DFT results

The recoil ejection of SiF from the surface of (2×1)-reconstructed Si(100) surface with one H per dimer atom, of which 3.4 per nm² are then replaced with F (T = 0 K, supercell area 1.18 nm², outward normal recoil of the whole SiF species, with its Si atom 1.51 Å deeper than the topmost atom and 3 Si–Si bonds to the surface) was studied in r²SCAN molecular dynamics (remark: not checked against measurements), where its estimated residual outward kinetic energy of SiF after escape, for a recoil energy of 8.689 eV equals 0.32 eV and its estimated residual outward kinetic energy of SiF after escape, for a recoil energy of 9.254 eV equals 1.13 eV.